Computed values

r2SCAN meta-GGA predicts that an O atom (bonded to 2 Ga and 1 Zn; 3.81 Å from the defect) at an O vacancy (charge 0; the missing O was bonded to 1 In, 1 Ga and 2 Zn; nearest metals Ga at 1.5 Å, Zn at 1.5 Å, In at 2.2 Å, Zn at 2.5 Å and Zn at 3.6 Å) in a-InGaZnO4 cooled at a rate of 3 × 10¹² K/s (remark: such values missed their lab check; a learned potential made the glass) has a quadrupole coupling C_Q of ¹⁷O of 5.10 MHz and a field-gradient asymmetry η of 0.76.